First-principles data

[GLLB-SC] SnSiO4 (Cmmm), at 6 GPa: hole mass (harmonic mean over directions) = 1.708 m_e